Calculated properties

- half-Heusler BiMgLi: optB88-vdW bulk modulus B 32 GPa
- CrMoSr2O6 (P4/mmm): PET-OMat-S (machine-learned potential) (remark: not the ground state) bulk modulus B 152 GPa
- NiTaSi2 (I4/mmm): PET-OMat-S (machine-learned potential) bulk modulus B 164 GPa
- Pb2SnTiO6 (Fm-3m), at 3 GPa: PBEsol+SOC bulk modulus B 190 GPa
- elpasolite LaLiCs2I6: RPBE bulk modulus B 11 GPa
- MnCo3 (Pmmm): MACE-MPA-0 (machine-learned potential) bulk modulus B 114 GPa
- CdPbPF (P4/nmm): rVV10 bulk modulus B 56 GPa
- MoNbCN (P3m1): PET-MAD-S 1.6 (machine-learned potential) bulk modulus B 308 GPa
- Ru2SrPbO6 (Fm-3m): MACE-MPA-0 (machine-learned potential) bulk modulus B 165 GPa
- L12 In3Y: DFT (PBEsol) bulk modulus B 63 GPa
- Li3Sb (Fm-3m), lattice parameters set to Li3Bi values: SevenNet-0 (machine-learned potential) bulk modulus B 22 GPa
- Zr3Si3N8 (R3): PET-OMAD-S (machine-learned potential) bulk modulus B 157 GPa
- NbZrTiO6 (P3m1): SevenNet-0 (machine-learned potential) bulk modulus B 211 GPa
- Pb2LaBa3 (Immm): DFT (PBEsol) bulk modulus B 25 GPa
- MgGeN2 (P-6m2): PET-OMat-S (machine-learned potential) bulk modulus B 139 GPa
- Ca2K2AsSb (P4mm): DFT (PBE) bulk modulus B 20 GPa